Within AM05, TiCoSi in P-62m is found to have a theoretical band gap of 0.00 eV.

CuAlTe2 in I-42d was studied in LDA, where its theoretical band gap equals 0.99 eV. Experimentally, it has a band gap of 2.06 eV (chalcopyrite, 300 K).

ScSb₃Se₃Te₃ in Pm, no. 6 was studied in r2SCAN+rVV10+SOC, where its theoretical band gap equals 0.44 eV.

BeAlB in F-43m, no. 216 was studied in PBEsol, where its theoretical band gap equals 0.00 eV.

BaCa₂S₃ in Immm, no. 71 was studied in r²SCAN, where its theoretical band gap equals 2.32 eV.

Within r2SCAN+D4, RbMg₄Sb₃ in P4/mmm, no. 123 is found to have a theoretical band gap of 1.16 eV.

Within r²SCAN, Ca₄TeSe₃ in R-3m, no. 166 is found to have a theoretical band gap of 1.90 eV.

Within HSE06, orthorhombic WSnO₄ (+0.75% biaxial strain in the (100) plane) (remark: doubtful: two programs disagree under PBEsol) is found to have a theoretical band gap of 2.45 eV. Measurements on unstrained WSnO4 (α (orthorhombic), Pnna) find a band gap of 1.7 eV (indirect, approximate).